| formula | symmetry | system | method | remark | result |
|---|---|---|---|---|---|
| trigonal AlGeP | P3m1 | - | TM | - | hole conductivity effective mass (directional harmonic mean) 0.180 m_0 |
| orthorhombic Y4As2PSb | Cmmm | - | MS-B86bl | doubtful: it includes the strain energy of another functional's geometry | E_mix (ref. Y4As3Sb and Y4P3Sb, both Cmmm) -7.832 meV per atom |
| RuNi | P3m1 | (11-20) surface, 6.6 Å film | HISS | - | DOS near EF (about ±0.2 eV) 0.617 states/eV per atom |
| trigonal ScAl2Si2(0001) surface | P-3m1 | 6.2 Å slab | r²SCAN | - | average nearest-neighbor distance 2.516 Å; slab thickness between the outermost nuclei 4.244 Å; shortest nearest-neighbor distance 2.409 Å |
| L12 PtCu3 | - | - | vdW-DF-C09 | - | DOS near EF (about ±0.4 eV) 0.480 states/eV per atom |
| cubic SrRhAs(001) surface | P213 | 9.7 Å slab | r2SCAN+SOC | - | surface energy 1.05 J m-2 |
| monoclinic Sb2AsS2 | C2/m | Na_Sb defect (5-fold site), 1 of 12 replaced | BEEF-vdW | - | substitutional energy -0.63 eV |
| tetragonal LuMn2Ge2(100) surface | I4/mmm | 5.8 Å slab | r²SCAN | - | net magnetic moment μ 1.44 μB/atom |
| tetragonal SrLaGe4 | I-4m2 | neutral Sr_La defect, 30 atoms/cell | r2SCAN+SOC | - | DOS near EF (about ±0.4 eV) 0.299 states/eV per atom |
| CsCl-type FeSi | - | - | rMS-RPBEl | - | DOS near EF (about ±0.4 eV) 0.454 states/eV per atom |
| monoclinic TiMoS2Se2 | Pm | neutral Ti_Mo defect (next to 5 S and 1 Se), 24 atoms/cell | r2SCAN+rVV10 | doubtful: the average over energy may be far from the value at the Fermi level itself, and can even change the other way | DOS near EF (about ±0.4 eV) 0.348 states/eV per atom |
| trigonal NiBiTe | P3m1 | In_Bi defect, 1 of 9 replaced | HSE | - | substitutional energy 0.14 eV |